Computed values

Al2Sc (Fd-3m), free-standing 1.16 nm thick (110) film, 9 atomic layers, both faces Al-terminated
functional: PBEsol on rescaled r2SCAN geometries
remark: this method missed its lab check on elements' work functions
WF: 4.37 eV

amorphous SiOₓ with x = 1.5 (modelled as Si44O66), one NH3 molecule
functional: transition-state theory on r2SCAN+rVV10
remark: not checked against measurements; the glass is a bond-switching model; may hold only below about 10^3 Pa; for the intact gas, which may also react with the glass; uncertain by an order of magnitude or more; a real film may be far more permeable; in some cells a lower path may be missing, or the gas only turns or shifts at the saddle, or one of the path's saddles is unconfirmed, so the barrier may be too low
decadic logarithm of the gas permeability coefficient in mol/(m s Pa), low-concentration limit, 25 °C, median of 5 model cells: -29.2